Computed values

Calculations on gaseous Se(NEt2)(OH) (name: (diethylamido)(hydroxo)selenium) with B2GP-PLYP-D3(BJ)//ωB97X-D3(BJ) (remark: not checked against measurements) yield a vertical ionization energy of 8.42 eV, an adiabatic electron affinity of 0.31 eV and an anion vertical detachment energy of 1.87 eV.
With B2GP-PLYP-D3(BJ)//ωB97X-D3(BJ), we obtain for gaseous PtCpMe3 (name: (cyclopentadienyl)trimethylplatinum) (remark: not checked against measurements) a vertical ionization energy of 7.96 eV, an adiabatic ionization energy of 7.63 eV, an adiabatic electron affinity (the anion is rearranged) of 0.17 eV and an anion vertical detachment energy (the anion is rearranged) of 2.64 eV.